compound  symmetry  system  theory  remark  result
barium dititanate (BaTi2O5)  Pnma  ε_[010] = +0.8%, uniaxial  PET-MAD-S 1.6 (machine-learned potential)  -  energy relative to the unstrained structure 0.406 meV/atom; uniaxial stress (tension positive) 1.164 GPa
In5AlP5Sb  Pmm2  ε_[100] = +1%, uniaxial  DFT-r2SCAN  -  energy relative to the unstrained structure 0.727 meV/atom; uniaxial stress (tension positive) 0.903 GPa
dibarium trisilicate (Ba2Si3O8)  P21  (001)-plane biaxial strain: +0.75%  rigid-ion Morse (force field)  -  energy relative to the unstrained structure 0.366 meV/atom; mean in-plane normal stress in the tension-positive convention 0.495 GPa
orthorhombic perovskite SZO  Pnma  +3% biaxial (100) strain at constant perpendicular cell length  PET-OMat-S (machine-learned potential)  -  energy relative to the unstrained structure 25.68 meV/atom; mean in-plane normal stress in the tension-positive convention 9.065 GPa
PZO (PbZrO3)  R-3c  shear strain of +1.5% between the [1-100] and [0001] directions  SevenNet-0+D3(BJ) (machine-learned potential)  -  energy relative to the unstrained structure -0.668 meV/atom; shear stress 0.087 GPa
NbPtCu4  F-43m  (001)-plane biaxial strain: +2.4%  PET-MAD-S 1.6 (machine-learned potential)  -  energy relative to the unstrained structure 13.68 meV/atom; mean in-plane normal stress in the tension-positive convention 6.997 GPa
bcc niobium  -  shear strain of +1.8% between the [110] and [001] directions  DFT-PBEsol  doubtful: the k-mesh, or the interpolation on it, may be too coarse  energy relative to the unstrained structure 0.386 meV/atom; shear stress 0.372 GPa
La2Cu2AlInGa4  Pmm2  (100)-plane biaxial strain: -0.75%  MACE-MPA-0 (machine-learned potential)  -  energy relative to the unstrained structure 1.004 meV/atom; mean in-plane normal stress in the tension-positive convention -1.069 GPa